First-principles data

compound & space group & case & theory & remark & result \\
\hline
MoPt3S8 & C2/m & on the lattice of MoPt3Se8 & r²SCAN+rVV10 & - & average nearest-neighbour interatomic distance 2.436 Å; mean distance d$_{avg}$ of the 3 nearest atoms from the S site 2.445 Å \\
B19 MoRh & No. 51 & +2% biaxial strain in the (100) plane, other dimensions held & r2SCAN & - & average nearest-neighbour interatomic distance 2.717 Å; d$_{min}$(Mo–first shell) 2.717 Å; d$_{max}$ from Mo to its first coordination shell 2.845 Å \\
Sr2MoCdO6 & Fm-3m & on the lattice of Sr2UCdO6 & r2SCAN & - & average nearest-neighbour interatomic distance 2.195 Å; mean distance d$_{avg}$ of the 6 nearest atoms from the Mo site 1.940 Å \\
tetragonal Pt$_{2}$AgCu$_{2}$ & No. 107 & on the lattice of Co2AgCu2 & PBEsol & - & average nearest-neighbour interatomic distance 2.466 Å; mean distance d$_{avg}$ of the 12 nearest atoms from the Pt site 2.647 Å \\
monoclinic Na$_{2}$AuBi$_{3}$ZrS$_{8}$ & No. 12 & on the lattice of Na2AgBi3ZrS8 & HSE06 & - & average nearest-neighbour interatomic distance 2.702 Å; mean distance d$_{avg}$ of the 6 nearest atoms from the Au site 2.842 Å \\
trigonal Au$_{7}$Zn$_{2}$ & No. 162 & on the lattice of Au7Ni2 & r2SCAN & - & average nearest-neighbour interatomic distance 2.738 Å; mean distance d$_{avg}$ of the 12 nearest atoms from the Zn site 2.799 Å \\
CrSbS$_{4}$ & - & two-dimensional crystal & PBEsol & not the ground state & average nearest-neighbour interatomic distance 2.395 Å; thickness between the outermost atoms 2.865 Å; a-axis lattice constant 3.494 Å; lattice constant b 6.106 Å; mean distance d$_{avg}$ of the 4 nearest atoms from the Sb site 2.524 Å \\
Mo4Se3Te5 & - & sheet & r2SCAN & - & average nearest-neighbour interatomic distance 2.631 Å; thickness between the outermost atoms 3.934 Å; a-axis lattice constant 3.401 Å; lattice constant b 12.48 Å; mean distance d$_{avg}$ of the 6 nearest atoms from the Mo site 2.692 Å \\
trigonal TlGaSSe & No. 156 & +2.25% uniaxial strain along [1-100], other dimensions held & HSE06+D3 & - & average nearest-neighbour interatomic distance 2.523 Å; d$_{min}$(Se–first shell) 2.656 Å; d$_{max}$ from Se to its first coordination shell 2.663 Å \\
Hf3Pd2Al3 & P-62m & -3% uniaxial strain along [1-100], other dimensions held & r2SCAN & - & average nearest-neighbour interatomic distance 2.714 Å; d$_{min}$(Hf–first shell) 2.698 Å; d$_{max}$ from Hf to its first coordination shell 3.321 Å \\
trigonal Pd$_{9}$Pb$_{2}$Ge & No. 164 & on the lattice of Pd9SnPb2 & r2SCAN & - & average nearest-neighbour interatomic distance 2.808 Å; mean distance d$_{avg}$ of the 12 nearest atoms from the Ge site 2.827 Å \\
orthorhombic IrCo$_{5}$Ag$_{2}$ & No. 38 & +1% uniaxial strain along [001], other dimensions held & PBEsol & - & average nearest-neighbour interatomic distance 2.475 Å; d$_{min}$(Co–first shell) 2.388 Å; d$_{max}$ from Co to its first coordination shell 2.718 Å \\
inverse spinel dimagnesium titanate & No. 74 & +3% biaxial strain in the (010) plane, other dimensions held & PBEsol & - & average nearest-neighbour interatomic distance 1.994 Å; d$_{min}$(Mg–first shell) 1.991 Å; d$_{max}$ from Mg to its first coordination shell 2.174 Å \\
orthorhombic ordered Mg$_{6}$AgAl$_{0.5}$Ga$_{0.5}$ & No. 65 & +1% biaxial strain in the (001) plane, other dimensions held & PBEsol & - & average nearest-neighbour interatomic distance 2.957 Å; d$_{min}$(Al–first shell) 2.909 Å; d$_{max}$ from Al to its first coordination shell 3.243 Å \\
graphite (carbon) & No. 194 & +3% shear strain between [11-20] and [0001] & r²SCAN+rVV10 & - & average nearest-neighbour interatomic distance 1.418 Å; d$_{min}$(C–first shell) 1.418 Å; d$_{max}$ from C to its first coordination shell 1.418 Å \\
Ga3Al2As5 & I-4m2 & +2% biaxial strain in the (001) plane, other dimensions held & r2SCAN & - & average nearest-neighbour interatomic distance 2.487 Å; d$_{min}$(Ga–first shell) 2.488 Å; d$_{max}$ from Ga to its first coordination shell 2.493 Å \\
trigonal ordered SnW$_{0.5}$Mo$_{0.5}$Se$_{4}$ & No. 156 & on the lattice of Sn2WMoS8 & r²SCAN+rVV10 & doubtful: two programs disagree under rev-vdW-DF2 & average nearest-neighbour interatomic distance 2.592 Å; mean distance d$_{avg}$ of the 3 nearest atoms from the Se site 2.594 Å \\
VWS3Se & R3m & on the lattice of NbWS3Se & rev-vdW-DF2 & - & average nearest-neighbour interatomic distance 2.423 Å; mean distance d$_{avg}$ of the 6 nearest atoms from the V site 2.433 Å \\
Mn3FePd4 & P2/m & +1% biaxial strain in the (001) plane, other dimensions held & PBEsol & - & average nearest-neighbour interatomic distance 2.663 Å; d$_{min}$(Pd–first shell) 2.651 Å; d$_{max}$ from Pd to its first coordination shell 2.930 Å \\
tetragonal Ru$_{3}$Co$_{4}$Ga & No. 123 & on the lattice of Fe3Co4Ga & PBEsol & - & average nearest-neighbour interatomic distance 2.418 Å; mean distance d$_{avg}$ of the 8 nearest atoms from the Ru site 2.446 Å \\
monteponite (cadmium monoxide) & - & +2% biaxial strain in the (110) plane, other dimensions held & r2SCAN & - & average nearest-neighbour interatomic distance 2.377 Å; d$_{min}$(O–first shell) 2.377 Å; d$_{max}$ from O to its first coordination shell 2.400 Å \\
monoclinic PtNb$_{2}$S$_{4}$Se$_{2}$ & No. 12 & +2.4% biaxial strain in the (010) plane, other dimensions held & r²SCAN+D3(BJ) & - & average nearest-neighbour interatomic distance 2.435 Å; d$_{min}$(S–first shell) 2.334 Å; d$_{max}$ from S to its first coordination shell 2.635 Å \\
tetragonal La$_{5}$Cd$_{2}$Sn & No. 140 & on the lattice of La5Zn2Sn & r2SCAN & - & average nearest-neighbour interatomic distance 3.187 Å; mean distance d$_{avg}$ of the 9 nearest atoms from the Cd site 3.297 Å \\
orthorhombic Nb$_{2}$WHfO$_{8}$ & No. 65 & on the lattice of Nb2WTiO8 & r2SCAN & - & average nearest-neighbour interatomic distance 1.969 Å; mean distance d$_{avg}$ of the 6 nearest atoms from the Hf site 2.086 Å \\
U2Rh2Sn & P4/mbm & +4.5% biaxial strain in the (001) plane, other dimensions held & PBEsol & - & average nearest-neighbour interatomic distance 2.858 Å; d$_{min}$(U–first shell) 2.806 Å; d$_{max}$ from U to its first coordination shell 2.961 Å \\
orthorhombic ordered In$_{0.25}$Al$_{0.75}$P$_{0.25}$As$_{0.75}$ & No. 25 & -2.4% uniaxial strain along [001], other dimensions held & HSE06 & - & average nearest-neighbour interatomic distance 2.437 Å; d$_{min}$(In–first shell) 2.578 Å; d$_{max}$ from In to its first coordination shell 2.580 Å \\
tetragonal Hf$_{4}$Ni$_{4}$TlInSb$_{2}$ & No. 82 & on the lattice of Hf4Pt4TlInSb2 & r2SCAN & - & average nearest-neighbour interatomic distance 2.729 Å; mean distance d$_{avg}$ of the 8 nearest atoms from the Ni site 2.752 Å \\
trigonal TaPt$_{4}$S$_{7}$Se$_{3}$ & No. 156 & +6.75% shear strain between [1-100] and [0001] & r²SCAN+D3(BJ) & - & average nearest-neighbour interatomic distance 2.431 Å; d$_{min}$(Se–first shell) 2.472 Å; d$_{max}$ from Se to its first coordination shell 2.615 Å \\
trigonal Ca$_{2}$PdAu$_{3}$Cd$_{2}$ & No. 156 & on the lattice of Ca2PdAu3In2 & r2SCAN & - & average nearest-neighbour interatomic distance 2.877 Å; mean distance d$_{avg}$ of the 6 nearest atoms from the Cd site 2.834 Å \\
monoclinic C$_{26}$H$_{12}$Br$_{4}$FeO$_{2}$S$_{12}$ & No. 15 & +2% biaxial strain in the (001) plane, other dimensions held & r²SCAN+D3(BJ) & - & average nearest-neighbour interatomic distance 1.403 Å; d$_{min}$(H–first shell) 1.080 Å; d$_{max}$ from H to its first coordination shell 1.083 Å \\
orthorhombic AlGa$_{2}$N$_{3}$ & No. 36 & on the lattice of AlIn2N3 & PBEsol & - & average nearest-neighbour interatomic distance 2.040 Å; mean distance d$_{avg}$ of the 4 nearest atoms from the Ga site 2.089 Å \\
tetragonal cerium fluorosulfide (CeSF) & No. 129 & +1.5% biaxial strain in the (001) plane, other dimensions held & PBEsol & - & average nearest-neighbour interatomic distance 2.651 Å; d$_{min}$(S–first shell) 2.856 Å; d$_{max}$ from S to its first coordination shell 3.460 Å \\